HfCoNi2Si4 (space group Pm), uniaxial strain ε = +1.6% along [100]; SevenNet-l3i5 (machine-learned potential); volume 13.8 Å³ per atom